## exchange reaction GaH$_2$(CH$_3$)(g) + AlH$_3$(g) → GaH$_3$(g) + AlH$_2$(CH$_3$)(g)
ωB97X-D3(BJ) results
Ga-C distance (reacting bond in the first reactant): 1.96 Å
Ga-C Mayer bond order (reacting bond in the first reactant): 1.04
Hirshfeld charge on the Ga in the first reactant: 0.43 e
Al-H distance (reacting bond in the second reactant): 1.59 Å
Al-H Mayer bond order (reacting bond in the second reactant): 0.95
Hirshfeld charge on the Al in the second reactant: 0.49 e

## exchange reaction Ga(CH$_3$)$_3$(g) + SiCl(CH$_3$)$_3$(g) → Ga(CH$_3$)$_2$Cl(g) + Si(CH$_3$)$_4$(g)
ωB97X-D3(BJ) results
Ga-C distance (reacting bond in the first reactant): 1.97 Å
Ga-C Mayer bond order (reacting bond in the first reactant): 1.03
Hirshfeld charge on the Ga in the first reactant: 0.52 e
Si-Cl distance (reacting bond in the second reactant): 2.08 Å
Si-Cl Mayer bond order (reacting bond in the second reactant): 1.09
Hirshfeld charge on the Si in the second reactant: 0.39 e